Calculated properties

Within PBEsol on rescaled r²SCAN geometries, a single N atom inserted into amorphous W2C (one simulation cell, highest-energy saddle on the lowest-barrier system-spanning path, near neighbours W 1.88, 1.96, 2.15, 2.16 Å, without ZPE) (remark: not checked against measurements; the chain of hops may not join up in DFT; for H in metallic glasses such barriers are mostly above the measured ones; a learned potential made the glass) is found to have a permeability activation energy EΦ per atom referenced to N2(g) of 1.18 eV.

Within r²SCAN, a single B atom inserted into amorphous W2N (in one cell, at the highest saddle of the easiest endless path, with nearby atoms W 2.05, W 2.12, W 2.14, W 2.17, W 2.21 Å away, without zero-point energy) (remark: not checked against measurements; for H in metallic glasses such barriers are mostly above the measured ones; a learned potential made the glass) is found to have an Ea,P per atom (α-rhombohedral B as reference) of 1.38 eV and an Ea for diffusion of 3.48 eV.

a single F atom inserted into amorphous TaC (in one cell, at the highest saddle of the easiest endless path, with nearby atoms Ta 2.13, Ta 2.16, C 2.27, Ta 2.27, C 2.32, Ta 2.34, Ta 2.67 Å away, without zero-point energy) was studied in PBEsol on rescaled r²SCAN geometries (remark: not checked against measurements; for H in metallic glasses such barriers are mostly above the measured ones; a learned potential made the glass), where its permeability activation energy EΦ per atom referenced to F2(g) equals -0.75 eV.

Within r²SCAN, a single N atom inserted into amorphous Ru72B28 (in one cell, at the highest saddle of the easiest endless path, with nearby atoms Ru 1.88, Ru 1.90, Ru 1.93, Ru 1.97, Ru 2.32 Å away, without zero-point energy) (remark: not checked against measurements; for H in metallic glasses such barriers are mostly above the measured ones; a learned potential made the glass) is found to have a permeability activation energy EΦ per atom referenced to N2(g) of 2.06 eV and an Ea for diffusion of 1.70 eV.

a single F atom inserted into amorphous Ta36Si14N50 (in one cell, at the highest saddle of the easiest endless path, with nearby atoms Si 2.05, Ta 2.23, Ta 2.23, N 2.27, Ta 2.57 Å away, without zero-point energy) was studied in RPBE on rescaled r²SCAN geometries (remark: not checked against measurements; a cell of the glass isn't fully settled; the settled glass's own saddles weren't calculated, which makes the barrier unsure; for H in metallic glasses such barriers are mostly above the measured ones; a learned potential made the glass), where its permeability activation energy EΦ per atom referenced to F2(g) equals -0.83 eV.

a single S atom inserted into amorphous Ta36Si14N50 (ensemble average over cells, no zero-point contribution) was studied in r²SCAN (remark: not checked against measurements; a cell of the glass isn't fully settled; the settled glass's own saddles weren't calculated, which makes the barrier unsure; leaves out a cell with no converged saddle; for H in metallic glasses such barriers are mostly above the measured ones; a learned potential made the glass), where its energy barrier to permeation per permeating atom measured from gas-phase S2 (S = 1) equals 2.45 eV.

a single He atom inserted into amorphous Ta2N (single-cell value without ZPE, topmost saddle of the optimal percolation path, neighbors Ta (1.90 Å), Ta (2.00 Å), Ta (2.30 Å)) was studied in r²SCAN (remark: not checked against measurements; for H in metallic glasses such barriers are mostly above the measured ones; a learned potential made the glass), where its activation energy for permeation per atom, referenced to gaseous He equals 3.86 eV and its Ea for diffusion equals 2.61 eV.

a single S atom inserted into amorphous TiSi (in one cell, at the highest saddle of the easiest endless path, with nearby atoms Ti 2.16, Si 2.33, Ti 2.42, Si 2.43, Ti 2.45 Å away, without zero-point energy) was studied in RPBE on rescaled r²SCAN geometries (remark: not checked against measurements; for H in metallic glasses such barriers are mostly above the measured ones; a learned potential made the glass), where its energy barrier to permeation per permeating atom measured from gas-phase S2 (S = 1) equals 0.82 eV.

Within PBEsol on rescaled r²SCAN geometries, a single O atom inserted into amorphous Ti38B25N37 (in one cell, at the highest saddle of the easiest endless path, with nearby atoms B 1.49, B 1.69, B 1.73, Ti 2.04, Ti 2.61 Å away, without zero-point energy) (remark: not checked against measurements; for H in metallic glasses such barriers are mostly above the measured ones; a learned potential made the glass) is found to have an energy barrier to permeation per permeating atom measured from gas-phase O2 (S = 1) of -1.05 eV.